Simulation summary

Calculations on CuAuSn in I4/mmm with GGA-PBEsol yield an energy of formation of -0.1 eV/atom.
Calculations on ordered InSb0.75P0.25 in P-43m with DFT-LDA yield an energy of formation of -0.1 eV/atom.
Calculations on HfTaV2S8 in P2/m with DFT-LDA (remark: doubtful: the cells may be in different spin or electronic states, so their differences needn't come from the stated change) yield an energy of formation of -1.1 eV/atom.
With SevenNet-l3i5 (machine-learned potential), we obtain for Ag3Cu2NiSn2 in R3m an energy of formation of 0.1 eV/atom.
With GGA-PBEsol, we obtain for TaPbS2 in P63/mmc an energy of formation of -0.9 eV/atom.
Calculations on B2 NiMn in Pm-3m with GGA-PBE yield an energy of formation of 0.0 eV/atom.
Calculations on ZrOS in P-4m2 with DFT-LDA (remark: doubtful: it includes the strain energy of another functional's geometry) yield an energy of formation of -2.2 eV/atom.
Calculations on RePBr in P-6m2 with optB88-vdW (remark: doubtful: it includes the strain energy of another functional's geometry) yield an energy of formation of 0.2 eV/atom.
With GGA-PBE, we obtain for MnNiO2 in Fd-3m (remark: not the ground state; doubtful) an energy of formation of -0.8 eV/atom.
Calculations on BaSnNb2O6 in P4/mmm with LAK (remark: doubtful: it includes the strain energy of another functional's geometry) yield an energy of formation of -2.5 eV/atom.
In experiments on GaSb (ZnS type, F-43m), the formation enthalpy is -41.7 kJ/mol (298 K). Calculations on GaSb in Pm-3m with GGA-PBE yield an energy of formation of 0.1 eV/atom.
Calculations on HfNbN2 in P4/mmm with RPBE yield an energy of formation of -1.4 eV/atom.
Calculations on MgHf2O5 in Cmcm with GGA-PBEsol (remark: doubtful: it includes the strain energy of another functional's geometry) yield an energy of formation of -3.4 eV/atom.
With GGA-PBE, we obtain for Cd7SeTe6 in R-3m an energy of formation of -0.3 eV/atom.
With PBE+D3, we obtain for Ca2ZnBi2 in Ibam an energy of formation of -0.6 eV/atom.
Calculations on L10 NiCu with r2SCAN meta-GGA (remark: doubtful: it includes the strain energy of another functional's geometry) yield an energy of formation of 0.1 eV/atom.
Calculations on NbP in P-6m2 with GGA-PBE yield an energy of formation of -1.0 eV/atom.
With WC, we obtain for SnSi4 in R3m an energy of formation of 0.1 eV/atom.
With SCAN, we obtain for Ca2Sn2Se3Te3 in Cm (remark: doubtful: it includes the strain energy of another functional's geometry) an energy of formation of -0.8 eV/atom.
With r2SCAN meta-GGA, we obtain for Ag5NS4Cl2 in Amm2 (remark: doubtful: it includes the strain energy of another functional's geometry) an energy of formation of 0.0 eV/atom.
Calculations on Ni5AuSn2 in Amm2 with PET-OMat-S (machine-learned potential) yield an energy of formation of -0.1 eV/atom.
With vdW-DF2, we obtain for WMoTe4 in P-3m1 an energy of formation of 0.0 eV/atom.
With MACE-MPA-0 (machine-learned potential), we obtain for HfSn3Se8 in P1 an energy of formation of -0.4 eV/atom.
With revTPSS, we obtain for RuTaCN in P63mc (remark: doubtful: it includes the strain energy of another functional's geometry) an energy of formation of 0.0 eV/atom.